Computed values

| formula | space group | case | theory | remark | result |
|---|---|---|---|---|---|
| Ti2N | P4_2/mnm | zirconium impurity atoms dissolved, rich limits set by the pure elements or spontaneous vacancies, ignoring other compounds | r²SCAN | this method missed its lab check | equilibrium activation energy of diffusion by Ti vacancies, from its most stable site (Ti-rich) 6.11 eV; equilibrium activation energy of diffusion by Ti vacancies, from its most stable site (N-rich) 3.91 eV |
| TiC | Fm-3m | osmium impurity atoms dissolved, rich limits set by the pure elements or spontaneous vacancies, ignoring other compounds | optB86b-vdW on r²SCAN geometries | the same calculation in r2SCAN missed its lab check; this route is in doubt | equilibrium activation energy of diffusion by Ti vacancies, from its most stable site (Ti-rich) 10.82 eV; equilibrium activation energy of diffusion by C vacancies, from its most stable site (Ti-rich) 5.18 eV; equilibrium activation energy of diffusion by Ti vacancies, from its most stable site (C-rich) 9.96 eV; equilibrium activation energy of diffusion by C vacancies, from its most stable site (C-rich) 7.76 eV |
| TiSi2 | Cmcm | scandium impurity atoms dissolved, rich limits set by the pure elements or spontaneous vacancies, ignoring other compounds | optB86b-vdW on r²SCAN geometries | the same calculation in r2SCAN missed its lab check; this route is in doubt | equilibrium activation energy of diffusion by Ti vacancies, from its most stable site (Ti-rich) 8.09 eV; equilibrium activation energy of diffusion by Ti vacancies, from its most stable site (Si-rich) 6.02 eV |
| TiB2 | P6/mmm | potassium impurity atoms dissolved, rich limits set by the pure elements or spontaneous vacancies, ignoring other compounds | RPBE on r²SCAN geometries | the same calculation in r2SCAN missed its lab check; may not be converged with the cell's size; this route is in doubt | equilibrium activation energy of diffusion by Ti vacancies, from its most stable site (Ti-rich) 10.07 eV; equilibrium activation energy of diffusion by Ti vacancies, from its most stable site (B-rich) 6.96 eV |
| TiSi | Pnma | manganese impurity atoms dissolved, rich limits set by the pure elements or spontaneous vacancies, ignoring other compounds | r²SCAN | this method missed its lab check | equilibrium activation energy of diffusion by Ti vacancies, from its most stable site (Ti-rich) 7.62 eV; equilibrium activation energy of diffusion by Ti vacancies, from its most stable site (Si-rich) 4.75 eV |